Computed values

compound, space group, functional, superconducting temperature by isotropic Eliashberg theory [K]
CaNi6Si4, P-6m2, isotropic Eliashberg theory in r²SCAN, 0.0
PtTe5, P2/m, isotropic Eliashberg theory in PBEsol, 0.2
Ba1 Cd2 Pd1, No. 63, isotropic Eliashberg theory in r²SCAN, 0.1
C2 Ta1 Zr2, No. 164, isotropic Eliashberg theory in PBEsol, 0.2